[rev-vdW-DF2//r2SCAN+rVV10] initially clean Rh(111) after adsorption of 24.1 F atoms per nm², reaction F(g) → F(surface), 0.75 nm² cell (remark: r2SCAN+rVV10 missed its lab check; a rebuilt layer, which a real surface needn't reach; r2SCAN+rVV10's magnetism here may be an artefact): integral reaction energy at this coverage, averaged from zero coverage = -3.27 eV
[rev-vdW-DF2//r2SCAN+rVV10] monolayer H-terminated Ge(111) (one H per top Ge atom) after uptake of a further 3.2 H atoms per nm², reaction 1/2 H2(g) → H(surface), 1.25 nm² cell (remark: r2SCAN+rVV10 missed its lab check on metals; a rebuilt layer, which a real surface needn't reach): integral reaction energy at this coverage, averaged from zero coverage = 0.30 eV, mean energy of reaction for raising the coverage from 1.6 per nm² to this value = 0.20 eV
[rev-vdW-DF2//r2SCAN+rVV10] initially bare rutile GeO2(110), after adsorbing 8.4 HF per nm², reaction HF(g) → HF(surface, split or whole), 1.07 nm² cell (remark: not checked against measurements; sensitive to the slab's thickness): integral reaction energy at this coverage, averaged from zero coverage = -1.11 eV, mean energy of reaction for raising the coverage from 5.6 per nm² to this value = -0.61 eV
[HSE06//r2SCAN+rVV10] O adsorbed on clean InP(110), coverage 24.5 nm⁻², reaction H2O(g) → O(surface) + H2(g), 1.47 nm² cell (remark: r2SCAN+rVV10 missed its lab check on metals; a rebuilt layer, which a real surface needn't reach): integral reaction energy at this coverage, averaged from zero coverage = -0.27 eV
[HSE06//r2SCAN+rVV10] pristine rutile SnO2(110) after substitution of 2 Br for each of 0.8 O/nm², reaction O(surface) + 2 HBr(g) → 2 Br(surface) + H2O(g), 1.29 nm² cell (remark: not checked against measurements; sensitive to the slab's thickness): integral reaction energy at this coverage, averaged from zero coverage = -2.19 eV
[HSE06//r2SCAN+rVV10] fluorinated (111) surface of bixbyite Y2O3 with 3.1 bridging F atoms per nm², following adsorption of 3.1 HF per nm², reaction HF(g) → HF(surface, split or whole), 1.94 nm² cell (remark: not checked against measurements; a rebuilt layer, which a real surface needn't reach): integral reaction energy at this coverage, averaged from zero coverage = -2.12 eV, mean energy of reaction for raising the coverage from 2.1 per nm² to this value = -2.09 eV
[HSE06//r2SCAN+rVV10] initially bare Si(111), with adatoms and rest atoms (2×2), after adsorbing 10.4 F per nm², reaction F(g) → F(surface), 1.53 nm² cell (remark: r2SCAN+rVV10 missed its lab check on metals; a rebuilt layer, which a real surface needn't reach): integral reaction energy at this coverage, averaged from zero coverage = -5.38 eV
[RPBE//r2SCAN+rVV10] initially bare Ir(100), after adsorbing 3.4 F per nm², reaction HF(g) → F(surface) + 1/2 H2(g), 1.18 nm² cell (remark: r2SCAN+rVV10 missed its lab check): integral reaction energy at this coverage, averaged from zero coverage = 0.32 eV
[HSE06//r2SCAN+rVV10] initially bare 4H-SiC(11-20) slab + 7.5 Br nm⁻², reaction 1/2 Br2(g) → Br(surface), 1.07 nm² cell (remark: r2SCAN+rVV10 missed its lab check on metals): integral reaction energy at this coverage, averaged from zero coverage = -1.52 eV, mean energy of reaction for raising the coverage from 3.7 per nm² to this value = -1.39 eV
[r2SCAN+rVV10] hydroxylated monoclinic ZrO2(001) surface bearing 7.5 bridging OH/nm², after 0.9 OH/nm² were substituted by Br, reaction OH(surface) + 1/2 Br2(g) → Br(surface) + 1/2 O2(g) + 1/2 H2(g), 1.07 nm² cell (remark: not checked against measurements): integral reaction energy at this coverage, averaged from zero coverage = 1.98 eV